Calculated properties

r2SCAN meta-GGA run on N_O in the TiN(001)–m-HfO2(010)–TiN(001) capacitor stack with 3.7 surplus O per nm², 3-fold Hf-coordinated site in m-HfO2, 7.3 Å from the electrode's outermost plane at interface 1, 9.4×10¹³ cm⁻² (remark: one site in one model; not checked against measurements) finished: defect formation energy at the electrode Fermi level, referenced to N2 and O2 molecules = 4.05 eV